Simulation summary

According to r²SCAN, an In atom (with a share of the trapped electrons; neighbours O at 2.16, 2.21, 2.24 and 2.25 Å; nearest metal Zn at 2.88 Å; 3.12 Å from the defect) at interstitial H (charge -1; as a hydroxyl; nearest metals Zn at 2.4 Å, Zn at 2.4 Å, In at 2.6 Å, In at 2.7 Å and Zn at 2.7 Å) in amorphous In-Zn-O with In:Zn = 1:2 (remark: a learned potential made the glass; it may ionize in a larger cell; metals trap two of the electrons, and in HSE06 such forms are almost never as stable as charge +1; includes a lasting rearrangement of the glass) has a s-electron gain inside the atomic sphere vs. the same atom with no defect of 0.15.